Q: What does r²SCAN give for CrLuO₆Po (space group P3̄1c, No. 163)?
A: The effective mass of electrons is 3.50 m_e.

Q: What does r²SCAN+rVV10 give for BaAg2SiSe4 (space group I-42m)?
A: The me* (∥ ab) is 0.16 m_e and the me*[001] is 0.28 m_e.

Q: What does r²SCAN give for SrPd5Sb2 (space group Immm)?
A: The average Sr Bader charge is 1.44 e, the average Pd Bader charge is -0.39 e and the average Sb Bader charge is 0.26 e.

Task: estimate the r²SCAN+rVV10 result for RhSe₆Ta₂ (space group C2/m, No. 12).
Answer: average interband contribution to Im(ε) in the 800–2500 nm range 6.9

Task: estimate the r²SCAN+rVV10 result for Cl₆Ge₂LiTl (space group C2/c, No. 15).
Answer: formation energy per atom -1.21 eV atom⁻¹

Task: estimate the r²SCAN+rVV10 result for AuBa₆Pt₂ (space group P3̄1m, No. 162).
Answer: distance between the nearest barium and platinum atoms 3.11 angstrom and distance between the nearest barium and gold atoms 3.24 angstrom

Q: What does r²SCAN give for LiRhSe2 (space group P-3m1)?
A: The basal-plane hole effective mass is 0.87 m_e and the hole effective mass along c is 2.0 m_e.

Q: What does r²SCAN give for Sr2Pt4AlGe3 (space group P-4m2)?
A: The lightness in the CIE L*a*b* color space is 81, the CIE 1976 a* coordinate is -1, the b* coordinate in CIELAB colour space is 9 and the CIELAB chroma C* is 9.

Task: estimate the r²SCAN+rVV10 result for AgCl₅LiY (space group C2/c, No. 15).
Answer: energy separation ΔE to the next valence band 0.05 eV

Task: estimate the r²SCAN result for ordered Ba₀.₂₅Sr₀.₅Ca₀.₂₅In (space group R3̄m, No. 166).
Answer: G 16.0 GPa, E 40.7 GPa, Poisson's ratio 0.27, mass density 5.03 g/cc, bulk modulus −V(∂P/∂V) 29.5 GPa and universal elastic anisotropy (AU) 1.6

Q: What does r²SCAN+rVV10 give for Np₂Se₆Tl₂Zr (space group C2/m, No. 12)?
A: The local magnetic moment on Np is 3.66 μB and the local magnetic moment on Zr is 0.09 μB.

Q: What does r²SCAN give for BaInF5 (space group P212121)?
A: The number of 2p electrons per fluorine atom in filled states is 5.7 and the occupied F 2p band centre relative to the VBM is -1.27 eV.